Simulation summary

According to r²SCAN+rVV10, the (001) surface of ordered ZnTe0.5Se0.5 [I-42d] (a half layer of Zn termination above TeSe) has an average surface stress (fxx + fyy)/2 (positive in tension) of 0.0 N/m.

According to r²SCAN with HSE06 band edges, an O dopant on a P site (O_P) in BaCuP3Si2 [P21/m] (4f position, fractional coordinates 0.38, 0.55, 0.25) has a zero-phonon transition energy for electron capture by the q = 0 defect of 0.74 eV, a lattice reorganization energy λ (e⁻ capture, initial q = 0) of 0.21 eV, an avg. phonon energy (e⁻ capture at q = 0) of 35 meV, a lower bound on the Huang–Rhys factor S for electron capture in charge state 0 of 5.8, a classical electron capture barrier for charge state 0 of 0.35 eV and an emission maximum assuming radiative electron capture by a center of charge 0 of 0.53 eV.

According to r2SCAN, the (101) surface of Ag4Ca [I4/m] (Ca termination above Ag) has a vacuum work function of 2.5 eV.

According to r2SCAN, the (02-21) surface of N4P2Zn [R-3] (P termination above N, P and ZnN3) has a γ_surf of 2.4 J m-2.

According to r²SCAN with HSE06 band edges, a N dopant on an O site (N_O) in Al4CaO7 [C2/c] (Wyckoff position 8f (0.19, 0.44, 0.08)) has an unpaired electron count at charge +2 of 1, an unpaired electron count at charge +1 of 0.00, an unpaired electron count at charge 0 of 1 and an unpaired electron count at charge -1 of 0.00.

At the r²SCAN+rVV10 level, a random alloy of Ge0.875Cd0.125Se [Pnma] (remark: The cell didn't keep the structure that is given, since its atoms moved up to 1.0 Å from their sites, the atoms of one kind of site moved 0.71 Å together and it was strained by 10%, so its values are those of a distorted form) shows an average length of the germanium–selenium bonds in this structure of 2.55 Å and an average length of the cadmium–selenium bonds in this structure of 2.69 Å.

According to r2SCAN, vacancy-assisted diffusion of substitutional F on O sites in Al2O3 [C2/m] (θ-phase, q=+3) (remark: The guest and the vacancy have formal charges of one sign, so they may repel, and be kept together only by the definition) has a migration energy along [0 1 0] of 1.90 eV, a maximum saddle-point energy of jumps in which the solute moves of 1.90 eV, an upper-bound estimate of the (1 0 0) in-plane migration energy barrier of 2.36 eV and a three-dimensional diffusion barrier (upper limit) of 3.47 eV.

According to r2SCAN, the (011) surface of Al5Pd2Sr [Immm] (a half layer of Sr termination above Al) has an average surface stress (fxx + fyy)/2 (positive in tension) of 1.1 N/m.

According to r²SCAN+U, the (010) surface of Ca2CoO6Sb [P21/c] (2 O termination above Ca) has a γ_surf of 1.2 J m-2.

According to HSE06, Se vacancy in HgInAsSe [R3m] (remark: further charges may be stable) has a transition level ε(+2/+1) measured from the VBM of 0.19 eV, a transition level ε(+2/+1) measured down from the CBM of 0.01 eV, a transition level ε(+1/0) measured from the VBM of 0.20 eV and a donor ionization energy (+1/0) of 0.00 eV.

According to r2SCAN, the (110) surface of SrAlO(BO3) [Pccn] (ending in O over O and Al) has an energy of occupied surface states above the valence band maximum of 0.50 eV and an average surface stress (fxx + fyy)/2 (positive in tension) of 0.3 N/m.

At the r²SCAN+rVV10 with HSE06 band edges level, a Br dopant on a S site (Br_S) in Rb2S2 [P-62m] (4h site at (1/3, 2/3, 0.18), under growth conditions most favorable to the defect) shows a defect formation energy at mid-gap of 0.68 eV.